Computed values

Crystal & Symmetry & Method & Shear modulus of elasticity [GPa] & Young's modulus E [GPa] & expt. \\
\hline
PdPtCu & No. 156 & r2SCAN & 68 & 184 & - \\
Ti3Al2Bi & No. 129 & r2SCAN & 30 & 75 & - \\
rock-salt BaO & Fm-3m & r²SCAN+rVV10 & 38 & 99 & shear modulus = 36 GPa (298 K) \\
Ta14O17 & I4/mmm & r2SCAN & 80 & 208 & - \\
In4As3Se & No. 121 & r²SCAN+rVV10 & 12 & 32 & - \\
Cd27Te19Se8 & F-43m & r²SCAN+rVV10 & 13 & 34 & - \\
Ta3W5Mo4 & No. 12 & PBEsol & 129 & 335 & - \\
W3Mo3Te8 & No. 146 & r2SCAN & 15 & 40 & - \\
KTi4O3N2 & R-3m & r²SCAN+rVV10 & 119 & 297 & - \\
AlGeSbO6 & No. 102 & r²SCAN+rVV10 & 141 & 353 & - \\
GaAlW3O12 & No. 198 & r2SCAN & 40 & 100 & - \\
Co12Zn3InN3 & Amm2 & r2SCAN & 94 & 243 & - \\
Sc2HfN3 & No. 71 & r2SCAN & 184 & 439 & - \\
L10 PdZn & - & r²SCAN+rVV10 & 64 & 171 & - \\
LiTaTeO6 & No. 146 & r2SCAN & 109 & 253 & - \\
ScTiCN & R3m & r2SCAN & 173 & 415 & - \\
LaAcB4C2 & No. 166 & r2SCAN & 99 & 238 & - \\
PdV2F12 & No. 148 & r²SCAN+U+rVV10 & 14 & 36 & - \\
NdNiGe & I41md & PBEsol & 38 & 102 & - \\
Cs2TaF7 & No. 1 & r2SCAN & 6 & 17 & - \\
MgCu4P2 & No. 136 & r2SCAN & 47 & 124 & - \\
GaSi4H3Se & No. 11 & r2SCAN & 13 & 31 & - \\
ThV2SiCP & No. 123 & r2SCAN & 125 & 304 & - \\
L21 Co2TaSi & - & r2SCAN & 90 & 240 & - \\
BaCoGa6 & P4/mmm & PBEsol & 38 & 98 & - \\
Zr2Ni12P7 & No. 174 & r2SCAN & 81 & 216 & - \\
Cs2CuAu2 & No. 64 & r²SCAN+rVV10 & 13 & 34 & - \\
BiGa(BO3)2 & C2 & r²SCAN+rVV10 & 27 & 67 & - \\
CuAlSi2P4 & No. 111 & r2SCAN & 61 & 153 & - \\
CdTe2 & No. 58 & PBEsol & 9 & 24 & - \\
CsGdO2 & No. 194 & r2SCAN & 41 & 105 & - \\
Li2Al2W3TeO16 & P2 & r2SCAN & 70 & 182 & - \\